{"compound": "ordered Mg0.25Cd0.375Hg0.375Te", "space_group": "No. 16", "method": "r²SCAN", "electron band mass [m_e]": 0.08}
{"compound": "La2ZrN2S2", "space_group": "No. 187", "method": "r²SCAN", "electron band mass [m_e]": 0.39}
{"compound": "Pb2SbBr", "space_group": "No. 156", "system": "(0001) in-plane biaxial strain of +1.5%", "method": "GGA-PBE", "electron band mass [m_e]": 0.37}
{"compound": "ScGe2SbSe5", "space_group": "No. 156", "system": "(0001) in-plane biaxial strain of -1.5%", "method": "DFT-LDA", "electron band mass [m_e]": 0.58}
{"compound": "LuYAl2O6", "space_group": "No. 123", "system": "P = 6 GPa", "method": "LAK", "electron band mass [m_e]": 0.47}
{"compound": "Ge3Si3N8", "space_group": "Imm2", "system": "+0.75% shear strain between [001] and [010]", "method": "PBE+D3", "electron band mass [m_e]": 0.36}
{"compound": "HgZn3S4", "space_group": "P3m1", "system": "+1.5% biaxial strain in the (0001) plane", "method": "DFT-LDA", "electron band mass [m_e]": 0.11}
{"compound": "ordered In0.4Al0.6As", "space_group": "No. 160", "system": "(0001)-plane biaxial strain: +3%, cell clamped out of plane", "method": "DFT-LDA", "electron band mass [m_e]": 0.03}
{"compound": "willemite-II silicon nitride", "space_group": "No. 220", "system": "+3.38% [001]/[110] shear strain", "method": "GGA-PBE", "electron band mass [m_e]": 0.79, "measured": "Si3N4 (amorphous): electron mass 0.5 m_e (film, approximate value)"}
{"compound": "In2Ga4ScAlS12", "space_group": "No. 1", "method": "GGA-PBEsol", "electron band mass [m_e]": 0.21}
{"compound": "ordered Na0.75Li0.25S", "space_group": "No. 164", "system": "(0001)-plane biaxial strain: +2.4%, cell clamped out of plane", "method": "DFT-LDA", "electron band mass [m_e]": 0.83}
{"compound": "ordered Mg0.5Cd0.5WO4", "space_group": "No. 3", "method": "GGA-PBE", "electron band mass [m_e]": 2.24}
{"compound": "ordered SnSr0.5Ca0.5Hf2O6", "space_group": "No. 139", "method": "DFT-LDA", "electron band mass [m_e]": 0.45}
{"compound": "ordered W0.75Mo0.25S2", "space_group": "No. 44", "method": "PBE+D3(BJ)", "remark": "doubtful", "electron band mass [m_e]": 0.55}
{"compound": "YTaO4 (yttrium tantalate)", "space_group": "No. 115", "method": "GGA-PBEsol", "remark": "doubtful", "electron band mass [m_e]": 0.66}
{"compound": "YInAlN3", "space_group": "No. 156", "method": "DFT-LDA", "electron band mass [m_e]": 0.42}